Calculated properties

formula	system	functional	remark	result
gaseous SeMe(SMe)	name: (methanethiolato)(methyl)selenium	G0W0@ωB97X-D3(BJ)//ωB97X-D3(BJ)	-	vertical ionization energy from occupied level 1 (counted from the HOMO, degenerate levels as one) 8.7 eV; vertical ionization energy from occupied level 2 (counted from the HOMO, degenerate levels as one) 9.1 eV; vertical ionization energy from occupied level 3 (counted from the HOMO, degenerate levels as one) 11.1 eV; vertical ionization energy from occupied level 4 (counted from the HOMO, degenerate levels as one) 12.2 eV; vertical ionization energy from occupied level 5 (counted from the HOMO, degenerate levels as one) 13.2 eV; vertical ionization energy from occupied level 6 (counted from the HOMO, degenerate levels as one) 14.8 eV
gaseous Ti(CH2Ph)Cl3	name: (benzyl)trichlorotitanium	G0W0@ωB97X-D3(BJ)//ωB97X-D3(BJ)	not checked against measurements	vertical ionization energy from occupied level 1 (counted from the HOMO, degenerate levels as one) 8.7 eV; vertical ionization energy from occupied level 2 (counted from the HOMO, degenerate levels as one) 9.5 eV; vertical ionization energy from occupied level 3 (counted from the HOMO, degenerate levels as one) 11.3 eV; vertical ionization energy from occupied level 4 (counted from the HOMO, degenerate levels as one) 11.5 eV; vertical ionization energy from occupied level 5 (counted from the HOMO, degenerate levels as one) 11.8 eV; vertical ionization energy from occupied level 6 (counted from the HOMO, degenerate levels as one) 12.2 eV
gaseous AlH2(NHMe)	name: dihydrido(methylamido)aluminium	G0W0@ωB97X-D3(BJ)//ωB97X-D3(BJ)	-	vertical ionization energy from occupied level 1 (counted from the HOMO, degenerate levels as one) 9.4 eV
gaseous Sn(tBu)	name: (tert-butyl)tin	G0W0@ωB97X-D3(BJ)//ωB97X-D3(BJ)	not checked against measurements	vertical ionization energy from occupied level 1 (counted from the HOMO, degenerate levels as one) 6.6 eV; vertical ionization energy from occupied level 2 (counted from the HOMO, degenerate levels as one) 8.0 eV; vertical ionization energy from occupied level 3 (counted from the HOMO, degenerate levels as one) 8.2 eV; vertical ionization energy from occupied level 4 (counted from the HOMO, degenerate levels as one) 11.8 eV; vertical ionization energy from occupied level 5 (counted from the HOMO, degenerate levels as one) 12.5 eV; vertical ionization energy from occupied level 6 (counted from the HOMO, degenerate levels as one) 13.2 eV
gaseous SiF2ClI	name: chlorodifluoroiodosilane	G0W0@ωB97X-D3(BJ)//ωB97X-D3(BJ)	-	vertical ionization energy from occupied level 1 (counted from the HOMO, degenerate levels as one) 10.8 eV; vertical ionization energy from occupied level 2 (counted from the HOMO, degenerate levels as one) 12.7 eV; vertical ionization energy from occupied level 3 (counted from the HOMO, degenerate levels as one) 13.1 eV; vertical ionization energy from occupied level 4 (counted from the HOMO, degenerate levels as one) 13.5 eV; vertical ionization energy from occupied level 5 (counted from the HOMO, degenerate levels as one) 15.5 eV; vertical ionization energy from occupied level 6 (counted from the HOMO, degenerate levels as one) 16.1 eV
gaseous RhH(CO)4	name: tetracarbonylhydridorhodium	G0W0@ωB97X-D3(BJ)//ωB97X-D3(BJ)	not checked against measurements	vertical ionization energy from occupied level 1 (counted from the HOMO, degenerate levels as one) 8.9 eV; vertical ionization energy from occupied level 2 (counted from the HOMO, degenerate levels as one) 10.7 eV; vertical ionization energy from occupied level 3 (counted from the HOMO, degenerate levels as one) 11.7 eV; vertical ionization energy from occupied level 4 (counted from the HOMO, degenerate levels as one) 15.6 eV; vertical ionization energy from occupied level 5 (counted from the HOMO, degenerate levels as one) 16.1 eV; vertical ionization energy from occupied level 6 (counted from the HOMO, degenerate levels as one) 16.2 eV
gaseous W(CO)(NH3)	name: ammine(carbonyl)tungsten	G0W0@ωB97X-D3(BJ)//ωB97X-D3(BJ)	not checked against measurements	vertical ionization energy from occupied level 1 (counted from the HOMO, degenerate levels as one) 5.3 eV; vertical ionization energy from occupied level 2 (counted from the HOMO, degenerate levels as one) 6.7 eV; vertical ionization energy from occupied level 3 (counted from the HOMO, degenerate levels as one) 7.2 eV; vertical ionization energy from occupied level 4 (counted from the HOMO, degenerate levels as one) 7.5 eV; vertical ionization energy from occupied level 5 (counted from the HOMO, degenerate levels as one) 13.4 eV; vertical ionization energy from occupied level 6 (counted from the HOMO, degenerate levels as one) 13.6 eV
gaseous Fe(dmbd)(CO)3	name: tricarbonyl(2,3-dimethylbutadiene)iron	G0W0@ωB97X-D3(BJ)//ωB97X-D3(BJ)	not checked against measurements	vertical ionization energy from occupied level 1 (counted from the HOMO, degenerate levels as one) 8.0 eV; vertical ionization energy from occupied level 2 (counted from the HOMO, degenerate levels as one) 8.4 eV; vertical ionization energy from occupied level 3 (counted from the HOMO, degenerate levels as one) 8.6 eV; vertical ionization energy from occupied level 4 (counted from the HOMO, degenerate levels as one) 8.9 eV; vertical ionization energy from occupied level 5 (counted from the HOMO, degenerate levels as one) 9.1 eV; vertical ionization energy from occupied level 6 (counted from the HOMO, degenerate levels as one) 10.9 eV
gaseous MoCp(NO)	name: (cyclopentadienyl)(nitrosyl)molybdenum	G0W0@ωB97X-D3(BJ)//ωB97X-D3(BJ)	not checked against measurements; a ground state's spin is unsure; spin-contaminated	vertical ionization energy from occupied level 1 (counted from the HOMO, degenerate levels as one) 6.7 eV; vertical ionization energy from occupied level 2 (counted from the HOMO, degenerate levels as one) 7.3 eV; vertical ionization energy from occupied level 3 (counted from the HOMO, degenerate levels as one) 7.7 eV; vertical ionization energy from occupied level 4 (counted from the HOMO, degenerate levels as one) 7.8 eV; vertical ionization energy from occupied level 5 (counted from the HOMO, degenerate levels as one) 8.0 eV; vertical ionization energy from occupied level 6 (counted from the HOMO, degenerate levels as one) 9.6 eV
gaseous ZnEt2(SMe2)	name: (dimethyl sulfide)diethylzinc	G0W0@ωB97X-D3(BJ)//ωB97X-D3(BJ)	-	vertical ionization energy from occupied level 1 (counted from the HOMO, degenerate levels as one) 8.3 eV
gaseous GeH2(thf)	name: dihydrido(tetrahydrofuran)germanium	G0W0@ωB97X-D3(BJ)//ωB97X-D3(BJ)	-	vertical ionization energy from occupied level 1 (counted from the HOMO, degenerate levels as one) 7.9 eV; vertical ionization energy from occupied level 2 (counted from the HOMO, degenerate levels as one) 10.3 eV; vertical ionization energy from occupied level 3 (counted from the HOMO, degenerate levels as one) 11.4 eV; vertical ionization energy from occupied level 4 (counted from the HOMO, degenerate levels as one) 12.7 eV; vertical ionization energy from occupied level 5 (counted from the HOMO, degenerate levels as one) 12.9 eV; vertical ionization energy from occupied level 6 (counted from the HOMO, degenerate levels as one) 13.3 eV
gaseous WF5(NEt2)	name: (diethylamido)pentafluorotungsten	G0W0@ωB97X-D3(BJ)//ωB97X-D3(BJ)	not checked against measurements	vertical ionization energy from occupied level 1 (counted from the HOMO, degenerate levels as one) 10.3 eV; vertical ionization energy from occupied level 2 (counted from the HOMO, degenerate levels as one) 12.5 eV; vertical ionization energy from occupied level 3 (counted from the HOMO, degenerate levels as one) 13.3 eV; vertical ionization energy from occupied level 4 (counted from the HOMO, degenerate levels as one) 13.8 eV; vertical ionization energy from occupied level 5 (counted from the HOMO, degenerate levels as one) 14.0 eV; vertical ionization energy from occupied level 6 (counted from the HOMO, degenerate levels as one) 14.0 eV
gaseous V(OH)3	name: trihydroxovanadium	G0W0@ωB97X-D3(BJ)//ωB97X-D3(BJ)	not checked against measurements	vertical ionization energy from occupied level 1 (counted from the HOMO, degenerate levels as one) 8.6 eV; vertical ionization energy from occupied level 2 (counted from the HOMO, degenerate levels as one) 9.0 eV; vertical ionization energy from occupied level 3 (counted from the HOMO, degenerate levels as one) 11.2 eV; vertical ionization energy from occupied level 4 (counted from the HOMO, degenerate levels as one) 11.9 eV; vertical ionization energy from occupied level 5 (counted from the HOMO, degenerate levels as one) 12.3 eV; vertical ionization energy from occupied level 6 (counted from the HOMO, degenerate levels as one) 12.7 eV
gaseous [AlMe2Cl]2	name: chlorodimethylaluminium dimer	G0W0@ωB97X-D3(BJ)//ωB97X-D3(BJ)	-	vertical ionization energy from occupied level 1 (counted from the HOMO, degenerate levels as one) 10.1 eV
gaseous ScCl3(C2H4)	name: trichloro(ethylene)scandium	G0W0@ωB97X-D3(BJ)//ωB97X-D3(BJ)	not checked against measurements	vertical ionization energy from occupied level 1 (counted from the HOMO, degenerate levels as one) 11.3 eV; vertical ionization energy from occupied level 2 (counted from the HOMO, degenerate levels as one) 11.7 eV; vertical ionization energy from occupied level 3 (counted from the HOMO, degenerate levels as one) 12.0 eV; vertical ionization energy from occupied level 4 (counted from the HOMO, degenerate levels as one) 12.5 eV; vertical ionization energy from occupied level 5 (counted from the HOMO, degenerate levels as one) 13.3 eV; vertical ionization energy from occupied level 6 (counted from the HOMO, degenerate levels as one) 14.8 eV
gaseous Ag(CNMe)	name: (methyl isocyanide)silver	G0W0@ωB97X-D3(BJ)//ωB97X-D3(BJ)	not checked against measurements	vertical ionization energy from occupied level 1 (counted from the HOMO, degenerate levels as one) 5.5 eV; vertical ionization energy from occupied level 2 (counted from the HOMO, degenerate levels as one) 10.1 eV; vertical ionization energy from occupied level 3 (counted from the HOMO, degenerate levels as one) 10.3 eV; vertical ionization energy from occupied level 4 (counted from the HOMO, degenerate levels as one) 10.9 eV; vertical ionization energy from occupied level 5 (counted from the HOMO, degenerate levels as one) 11.1 eV; vertical ionization energy from occupied level 6 (counted from the HOMO, degenerate levels as one) 13.2 eV
gaseous CoCl(CO)2	name: dicarbonylchlorocobalt	G0W0@ωB97X-D3(BJ)//ωB97X-D3(BJ)	not checked against measurements	vertical ionization energy from occupied level 1 (counted from the HOMO, degenerate levels as one) 9.0 eV; vertical ionization energy from occupied level 2 (counted from the HOMO, degenerate levels as one) 9.1 eV; vertical ionization energy from occupied level 3 (counted from the HOMO, degenerate levels as one) 9.4 eV; vertical ionization energy from occupied level 4 (counted from the HOMO, degenerate levels as one) 9.5 eV; vertical ionization energy from occupied level 5 (counted from the HOMO, degenerate levels as one) 10.0 eV; vertical ionization energy from occupied level 6 (counted from the HOMO, degenerate levels as one) 10.1 eV
gaseous HCl	name: hydrogen chloride	G0W0@ωB97X-D3(BJ)//ωB97X-D3(BJ)	-	vertical ionization energy from occupied level 1 (counted from the HOMO, degenerate levels as one) 12.7 eV; vertical ionization energy from occupied level 2 (counted from the HOMO, degenerate levels as one) 16.7 eV
gaseous MoO2H2	name: dihydridodioxomolybdenum	G0W0@ωB97X-D3(BJ)//ωB97X-D3(BJ)	not checked against measurements	vertical ionization energy from occupied level 1 (counted from the HOMO, degenerate levels as one) 12.0 eV; vertical ionization energy from occupied level 2 (counted from the HOMO, degenerate levels as one) 12.1 eV; vertical ionization energy from occupied level 3 (counted from the HOMO, degenerate levels as one) 12.8 eV; vertical ionization energy from occupied level 4 (counted from the HOMO, degenerate levels as one) 13.7 eV; vertical ionization energy from occupied level 5 (counted from the HOMO, degenerate levels as one) 14.2 eV; vertical ionization energy from occupied level 6 (counted from the HOMO, degenerate levels as one) 14.3 eV
gaseous Fe(OH)2	name: dihydroxoiron	G0W0@ωB97X-D3(BJ)//ωB97X-D3(BJ)	not checked against measurements	vertical ionization energy from occupied level 1 (counted from the HOMO, degenerate levels as one) 9.3 eV; vertical ionization energy from occupied level 2 (counted from the HOMO, degenerate levels as one) 10.4 eV; vertical ionization energy from occupied level 3 (counted from the HOMO, degenerate levels as one) 11.1 eV; vertical ionization energy from occupied level 4 (counted from the HOMO, degenerate levels as one) 11.2 eV; vertical ionization energy from occupied level 5 (counted from the HOMO, degenerate levels as one) 11.6 eV; vertical ionization energy from occupied level 6 (counted from the HOMO, degenerate levels as one) 12.0 eV
gaseous ZrCl4(CO)	name: carbonyltetrachlorozirconium	G0W0@ωB97X-D3(BJ)//ωB97X-D3(BJ)	not checked against measurements	vertical ionization energy from occupied level 1 (counted from the HOMO, degenerate levels as one) 11.8 eV; vertical ionization energy from occupied level 2 (counted from the HOMO, degenerate levels as one) 11.9 eV; vertical ionization energy from occupied level 3 (counted from the HOMO, degenerate levels as one) 12.0 eV; vertical ionization energy from occupied level 4 (counted from the HOMO, degenerate levels as one) 12.5 eV; vertical ionization energy from occupied level 5 (counted from the HOMO, degenerate levels as one) 13.0 eV; vertical ionization energy from occupied level 6 (counted from the HOMO, degenerate levels as one) 13.1 eV
gaseous CuF(dmap)	name: (1-dimethylamino-2-propoxo)fluorocopper	G0W0@ωB97X-D3(BJ)//ωB97X-D3(BJ)	not checked against measurements	vertical ionization energy from occupied level 1 (counted from the HOMO, degenerate levels as one) 9.2 eV; vertical ionization energy from occupied level 2 (counted from the HOMO, degenerate levels as one) 9.4 eV; vertical ionization energy from occupied level 3 (counted from the HOMO, degenerate levels as one) 10.0 eV; vertical ionization energy from occupied level 4 (counted from the HOMO, degenerate levels as one) 10.6 eV; vertical ionization energy from occupied level 5 (counted from the HOMO, degenerate levels as one) 10.9 eV; vertical ionization energy from occupied level 6 (counted from the HOMO, degenerate levels as one) 11.5 eV
gaseous Ti(NMe2)	name: (dimethylamido)titanium	G0W0@ωB97X-D3(BJ)//ωB97X-D3(BJ)	not checked against measurements; a ground state's spin is unsure	vertical ionization energy from occupied level 1 (counted from the HOMO, degenerate levels as one) 6.3 eV; vertical ionization energy from occupied level 2 (counted from the HOMO, degenerate levels as one) 6.7 eV; vertical ionization energy from occupied level 3 (counted from the HOMO, degenerate levels as one) 7.1 eV; vertical ionization energy from occupied level 4 (counted from the HOMO, degenerate levels as one) 8.0 eV; vertical ionization energy from occupied level 5 (counted from the HOMO, degenerate levels as one) 10.8 eV; vertical ionization energy from occupied level 6 (counted from the HOMO, degenerate levels as one) 12.7 eV